First-principles data

triclinic ordered K0.75Rb1.25PdSSe in P1, No. 1
functional: HSE06
remark: doubtful: it includes the strain energy of another functional's geometry
ΔE_mix vs. Cm Rb2PdSSe and Cm K2PdSSe: 2.461 meV atom⁻¹

triclinic ordered K1.75Rb0.25PdSSe in P1, No. 1
functional: HSE06
remark: doubtful: it includes the strain energy of another functional's geometry
ΔE_mix vs. Cm Rb2PdSSe and Cm K2PdSSe: 1.314 meV atom⁻¹

Rb3K5Pd4S4Se4 in P1
functional: LDA
remark: doubtful: it includes the strain energy of another functional's geometry
ΔE_mix vs. Cm Rb2PdSSe and Cm K2PdSSe: 4.389 meV atom⁻¹